compound  space group  functional  result
Ta4Pd3Se16  C2/m  r2SCAN+rVV10  mean atoms-in-molecules (AIM) basin volume for Pd 15.5 Å3; mean atoms-in-molecules (AIM) basin volume for Ta 12.8 Å3; mean atoms-in-molecules (AIM) basin volume for Se 25.7 Å3
TiCrCuSe4  Imma  r2SCAN  E_form -0.93 eV/atom
ZnRh3La2Sb4  P-4m2  r2SCAN  imaginary part of the dielectric constant due to interband transitions at 0.5 eV 35; imaginary part of the dielectric constant due to interband transitions at 0.75 eV 30; imaginary part of the dielectric constant due to interband transitions at 1 eV 22; imaginary part of the dielectric constant due to interband transitions at 1.25 eV 19; imaginary part of the dielectric constant due to interband transitions at 1.5 eV 15; imaginary part of the dielectric constant due to interband transitions at 2 eV 14
HgRhS2O8  P-1  r2SCAN  effective mass of holes at 26° to the b-axis 6.2 m_0; hole mass along an axis tilted 18° from [1−11] 8.8 m_0; hole mass along an axis tilted 20° from [11−1] 21 m_0
SrCo(PO4)2  C2/m  r2SCAN+U  m_h* (∥ b) 1.2 m_0; hole mass along an axis tilted 6° from [10−1] 1.9 m_0; hole mass along an axis tilted 3° from [101] 12 m_0
V4ThO12  I41/acd  r2SCAN shifted to the HSE06 gap  index of refraction at 589 nm for light polarized perpendicular to the c-axis 2.11; refractive index n_c at 589 nm 2.09
NiMgO3  R-3  r2SCAN+U  C11 342 GPa; C12 134 GPa; C13 113 GPa; C33 285 GPa; C44 103 GPa; C14 5.0 GPa
Ni2BaAs4  I4/mmm  r2SCAN  barium 5d density of states at the Fermi energy per eV per barium atom 0.14; nickel 3d density of states at the Fermi energy per eV per nickel atom 0.56; arsenic 4s density of states at the Fermi energy per eV per arsenic atom 0.021; arsenic 4p density of states at the Fermi energy per eV per arsenic atom 0.30